Computed values

Calculations on C14H11CsO4 (C2/c) with r²SCAN yield a r2SCAN gap without the coupling of 4.03 eV.

With r²SCAN, we obtain for SnGaPt5 (P4/mmm, #123) a reflectance (450 nm) of 66 %, a reflectance (550 nm) of 61 %, a reflectance (633 nm) of 62 % and a reflectance (650 nm) of 62 %.